Computed values

Task: estimate the PBEsol+DMFT result for Rh substituting for Hf in cubic Hf3N4 (space group I-43d) (1 in 12).
Answer: long-time d-shell moment in the paramagnet (maximum over sites) 0.096 Bohr magnetons and maximum short-time (τ = 0) d-shell moment 1.248 Bohr magnetons

Q: What does PBEsol+DMFT give for ErFe2Si2 (space group I4/mmm)?
A: The long-time d-shell moment in the paramagnet (maximum over sites) is 0.408 Bohr magnetons, the maximum short-time (τ = 0) d-shell moment is 1.719 Bohr magnetons and the m*/m_band is 1.453.

Task: estimate the PBEsol+DMFT result for MgCo6SbAs3 (space group P-6m2).
Answer: long-time d-shell moment in the paramagnet (maximum over sites) 0.336 Bohr magnetons and maximum short-time (τ = 0) d-shell moment 1.442 Bohr magnetons

Task: estimate the PBEsol+DMFT result for the Cr(In) defect (site 1 of 2) in ε-InSe (6.25% Cr).
Answer: long-time d-shell moment in the paramagnet (maximum over sites) 4.119 Bohr magnetons and maximum short-time (τ = 0) d-shell moment 4.240 Bohr magnetons

Task: estimate the PBEsol+DMFT result for WC-type MoC.
Answer: long-time d-shell moment in the paramagnet (maximum over sites) 0.085 Bohr magnetons and maximum short-time (τ = 0) d-shell moment 1.703 Bohr magnetons

Q: What does PBEsol+DMFT give for trirutile Ta2VO6 (remark: not the ground state)?
A: The long-time d-shell moment in the paramagnet (maximum over sites) is 2.893 Bohr magnetons and the maximum short-time (τ = 0) d-shell moment is 2.994 Bohr magnetons.

Task: estimate the PBEsol+DMFT result for Cu2Pd3O8 (space group Imm2).
Answer: long-time d-shell moment in the paramagnet (maximum over sites) 0.645 Bohr magnetons and maximum short-time (τ = 0) d-shell moment 1.142 Bohr magnetons

Task: estimate the PBEsol+DMFT result for the S(O) defect in CrSnO2 (space group R-3m) (1 in 14).
Answer: long-time d-shell moment in the paramagnet (maximum over sites) 2.961 Bohr magnetons and maximum short-time (τ = 0) d-shell moment 3.116 Bohr magnetons

Q: What does PBEsol+DMFT give for FeMoO4Cl (space group P4/nmm) (remark: not the ground state)?
A: The long-time d-shell moment in the paramagnet (maximum over sites) is 4.640 Bohr magnetons and the maximum short-time (τ = 0) d-shell moment is 4.676 Bohr magnetons.

Task: estimate the PBEsol+DMFT result for a (110)-oriented surface of VWGe4 (space group P4/mmm) (6.9 Å film).
Answer: long-time d-shell moment in the paramagnet (maximum over sites) 1.742 Bohr magnetons and maximum short-time (τ = 0) d-shell moment 2.522 Bohr magnetons

Task: estimate the PBEsol+DMFT result for LiBaNb2O6 (space group P4/mmm).
Answer: long-time d-shell moment in the paramagnet (maximum over sites) 0.111 Bohr magnetons, maximum short-time (τ = 0) d-shell moment 1.423 Bohr magnetons and m*/m_band 1.137

Task: estimate the PBEsol+DMFT result for a (11-20)-oriented surface of CsNiBr3 (space group P63/mmc) (11.1 Å film).
Answer: long-time d-shell moment in the paramagnet (maximum over sites) 1.887 Bohr magnetons and maximum short-time (τ = 0) d-shell moment 1.919 Bohr magnetons